At the PBE level, CuGaSSe [Cc] (at 4 GPa) shows a m_e* of 0.11 m_e.
At the LDA level, α-tin(II) selenide shows a m_e* of 0.14 m_e.
According to PBEsol, MgLa2O4 [I4/mmm] has a m_e* of 0.55 m_e.
At the PBEsol level, ordered InAl0.5Ga0.5S3 [P1] shows a m_e* of 0.24 m_e.